First-principles data

compound; space group; case; functional; remark; result
NH₂/OH/NH-terminated amorphous Si₂N₂O (1.7, 3.4 and 3.4 groups/nm², respectively); -; reaction O-H* + Ru(tmm)(CO)3 → O-Ru(CO)3(tmm·H)* (Ru(tmm)(CO)3 = tricarbonyl(trimethylenemethane)ruthenium), at a gas pressure of 10 Pa, in a 1.18 nm² simulation cell; transition-state theory on r2SCAN+rVV10; "this method missed its lab check on sticking probabilities; its edge-sharing tetrahedra may be unusually reactive; one patch of a glass that a learned potential made; the product can fall back, so it assumes a further step that takes 1 s; the slab has a lower form"; "log₁₀ of the net reaction rate per surface site (s⁻¹) at 150 °C, side reactions ignored -8.3; log₁₀ of the net reaction rate per surface site (s⁻¹) at 250 °C, side reactions ignored -9.4; log₁₀ of the net reaction rate per surface site (s⁻¹) at 350 °C, side reactions ignored -10.1; log₁₀ of the net reaction rate per surface site (s⁻¹) at 450 °C, side reactions ignored -10.6"
gas-phase DEA reaction IrCl₂Br + e⁻ → IrClBr⁻ + Cl; -; -; CCSD(T)//ωB97X-D3(BJ); not checked against measurements; thermochemical onset at 0 K -0.64 eV
bare Cu(111); -; "reaction [C8H20NSi]* + Hf(NMe2)4 → NMe2* + [C8H20NSi]Hf(NMe2)3* (Hf(NMe2)4 = tetrakis(dimethylamido)hafnium) at a full inhibitor layer of butyl(dimethylamino)dimethylsilane (bound by SiMe2(nBu)(NMe2) → SiC8H20N* + ½ H2; 1.3 per nm²), 1.48 nm² cell"; rev-vdW-DF2//r2SCAN+rVV10; not checked against measurements; reaction energy from the separated reactants to the adsorbed products 0.39 eV
zincblende GeSi; -; Fe_Si defect; HSE; "less sure for a partly filled d or f shell; a charge may not be stable; this method missed its lab check"; "ε(-/2-) − Ev 0.80 eV; Ec − ε(-/2-) 0.30 eV"
CH₃O on Mo(110) with 2.7 preadsorbed CH₂CHCH₂ per nm²; -; surface cell area 1.12 nm²; RPBE//rev-vdW-DF2; the same calculation in rev-vdW-DF2 missed its lab check on clean surfaces; "reaction energy to form it from the gases CH₄, H₂O and H₂ 0.58 eV; change in adsorbate binding energy from the clean surface (positive = weakened, negative = strengthened) 0.27 eV"
Y₂Si₂O₇ (amorphous); -; reaction Si-O + H2O → Si-OH + H-O of one molecule with one Si-O bond, one bond selected for low product energy, r = 1.7 Å, CN(attacked Si) = 4 O, CN(leaving O) = 2 Si + 1 Y, angles to the bond at the leaving atom 128° and 139°; rev-vdW-DF2 on r2SCAN+rVV10 geometries; "barely checked against measurements; a learned potential made the glass; other bonds change too; probably about 0.2 eV too low, to judge by coupled cluster on molecules; the search is unsure in glasses with a metal; the highest of 3 saddles; the H passes by way of another atom; includes the molecule's move from another atom, where it may react more easily"; barrier to reaction from the molecule's energetically most favourable state beside the bond 1.33 eV
single N₂ molecule on a suspended graphene membrane with a nanopore left by one missing six-membered ring and 6 nitrogen atoms replacing the rim carbons; -; -; HSE06-D3(BJ) on r2SCAN+rVV10 geometries; "r2SCAN+rVV10 missed its lab check on the few such cases measured; partly strain, at r2SCAN+rVV10's lattice constant"; "permeation TS energy (gas-phase reference) 0.34 eV; barrier to pass through the sheet from its deepest physisorption well 0.52 eV"
first transition state in the aqueous cleavage of the Si-C bond of Si(OH)3-C2H5 (a cluster model of a low-k film, as made or after a plasma) by HF; -; "3 further explicit waters, etchant at 1 mol/L, associative path; at this point: Si-F forms and H transfer"; ωB97M-V/SMD//B3LYP-D4; -; "Si–C(leaving group) Wiberg bond index 0.78; net atomic charge of the silicon centre from intrinsic atomic orbitals 1.81 e; partial charge on the leaving carbon from intrinsic atomic orbital analysis -0.72 e; Wiberg bond index of the forming Si–F bond 0.20"
Rh₅Ga₂As; Pbam; r2SCAN-optimized geometry with lattice parameters c < a < b; HSE06 + Boltzmann transport with a constant mean free path; the same calculation in r2SCAN missed its lab check; "low-field ordinary Hall constant at 295 K for a field applied along the a direction (positive if hole-like) 0.954 ×10⁻¹⁰ m³/C; ordinary RH (B ∥ b, B → 0, 295 K) 0.477 ×10⁻¹⁰ m³/C; 295 K low-field ordinary Hall coefficient (B along c, electrons negative, holes positive) 1.64 ×10⁻¹⁰ m³/C; low-field ordinary Hall constant at 295 K, averaged over field directions (positive if hole-like) 1.02 ×10⁻¹⁰ m³/C"
scandium trialuminide; Pm3̄m; C at a vacancy trap on the Sc sublattice, C with 4 Al and 1 Sc neighbors, incl. vacancy formation, μ_C from CH₄ with H₂ released, μ_Sc from pure Sc; r²SCAN; "not checked against measurements; a site further from the vacancy may bind it more"; "solution energy E_sol excluding zero-point energy 4.91 eV; solution energy E_sol including zero-point energy 4.35 eV"
second transition state in the aqueous cleavage of the Si-N bond of Si(NH2)3-NHSi(OH)3 (a cluster model of silicon nitride) by F⁻; -; "3 further explicit waters, etchant at 1 mol/L, associative path; at this point: H transfer"; ωB97M-V/SMD//B3LYP-D4; -; "Si–N(leaving group) Wiberg bond index 0.70; net atomic charge of the silicon centre from intrinsic atomic orbitals 1.73 e; partial charge on the leaving nitrogen from intrinsic atomic orbital analysis -1.20 e"
amorphous ternary oxide containing indium and gallium in a mole ratio of 3 to 1; -; O atom (bonded to 4 In at 2.09 to 2.25 Å), no defects, quench #4; HSE06 on r2SCAN geometries; "such values missed their lab check; a learned potential made the glass"; ¹⁷O quadrupolar coupling constant C_Q -3.31 MHz
gas-phase reaction Sc(N(CH3)2)3 → ScH(N(CH3)2)2 + CH3NCH2; -; -; PBE0-D3(BJ); "the same calculation in ωB97M-V missed its lab check on main-group barriers; the saddle lies below the separated products"; "one-step enthalpy of activation, 298 K 115.7 kJ/mol; activation entropy at 298 K and 1 bar (one step) 7 J/(mol K)"
initially bare Al(100), after adsorbing 6.3 H per nm²; -; reaction H(g) → H(surface), 1.27 nm² cell; RPBE//r2SCAN+rVV10; r2SCAN+rVV10 missed its lab check; average reaction energy from zero to this coverage -2.14 eV
H interstitial in amorphous InGaZnO₄ (cooling rate 270 K/ps); -; -; DD-PBE0; "a learned potential made the glass; not checked against measurements; in r2SCAN it would probably ionise first at some sites"; spread (1σ) over sites in the smallest single-hop diffusion barrier of H among the cations, charge state -1 0.35 eV
layered hexagonal AlN co-doped with 16.7 cat% Ca and 16.7 cat% Zr, held flat; -; cell and ions relaxed to zero stress, single Al₃₂Ca₈Zr₈N₄₈ SQS cell; HSE06 on r2SCAN+rVV10 geometries; not checked against measurements; total energy relative to the wurtzite structure 160.9 meV per formula unit
monoclinic zirconium(IV) oxide; -; La_Zr defect, charge -1, atom: O with 2 Zr at 1.98 to 2.10 Å and 1 La at 2.27 Å, 2.3 Å from the defect; HSE06 ΔSCF on r2SCAN geometries; such values missed their lab check; "O 1s core-level shift relative to the same site in the perfect crystal -0.52 eV; O 1s core-level binding energy shift relative to the average over O sites in the perfect crystal -0.77 eV"
gaseous GeHMe2Cl; -; name: chlorodimethylgermane; binary-encounter-Bethe (BEB) theory on Hartree-Fock orbitals with an ωB97M-V threshold; not checked against measurements; "total electron-impact ionization cross section at 100 eV 12.0 Å²; total electron-impact ionization cross section at 200 eV 9.25 Å²; total electron-impact ionization cross section at 500 eV 5.28 Å²; total electron-impact ionization cross section at 1000 eV 3.17 Å²"
α-cristobalite SiO2(101) with 4.9 F per nm²; -; "etch step (*O)2SiF2 + HF(g) + H2O(g) → (*O)SiF3 + *OH + H2O(g) (HF breaking the Si-O back bond, with H2O as the proton's relay; once the site has reacted with 1 HF), 1.63 nm² cell"; r2SCAN+rVV10; -; "Bader charge of the reacting Si atom at the transition state 3.39 e; Bader charge of the reacting F atom at the transition state -0.85 e"
NaCl-type MgO with 1 Be substituted for Mg per 16 formula units; -; (111) film at -1% biaxial strain, space group Cm, pseudocubic axes a ≤ b ≤ c, single domain at 0 K and fixed strain; DFT-LDA; "not checked against measurements; r2SCAN+rVV10 missed a lab check of how strain shifts anatase's soft mode; r2SCAN+rVV10 misses the rise in permittivity seen in real (Be,Mg)O films"; "change in out-of-plane polarization from 0 to 1 MV/cm, for the softer sign of the field 0.83 μC/cm²; dielectric energy storage density under 1 MV/cm perpendicular to the film for the softer field sign 0.42 J/cm³"
zinc-blende-type Al₀.₇₅Sc₀.₂₅N alloyed with Lu at a cation fraction of 4.17%; -; cell and ions relaxed to zero stress, single Al₃₄Sc₁₂Lu₂N₄₈ SQS cell; GGA-PBEsol; not checked against measurements; total energy relative to the wurtzite structure 104.8 meV per formula unit
titanium disilicide; Cmcm; Oᵢ diffusion, highest-energy TS for 3D migration, O coordination: 2 Si + 2 Ti; r²SCAN; -; "minimum O-Si distance 1.66 Å; minimum O-Ti distance 2.00 Å; distance from O to the nearest ideal Si lattice site 1.28 Å; jump length of O 1.12 Å"
ZrO₂:Ag (6.25 cat%) in the monoclinic P21/c phase with compensating V_O on 4.69% of sites; -; cell and ions relaxed to zero stress, single Zr₃₀Ag₂O₆₁ SQS cell; r²SCAN; not checked against measurements; "pseudocubic short-axis length 5.161 Å; bpc (apc ≤ bpc ≤ cpc) 5.220 Å; longest edge of the pseudocubic cell 5.346 Å"
gaseous Mo(C2H4)(CO)5; -; name: pentacarbonyl(ethylene)molybdenum; binary-encounter-Bethe (BEB) theory on Hartree-Fock orbitals with an ωB97M-V threshold; "not checked against measurements; Hartree-Fock's electronic state may differ from DFT's"; "total electron-impact ionization cross section at the peak 22.7 Å²; peak position of the electron-impact ionization cross section 87 eV"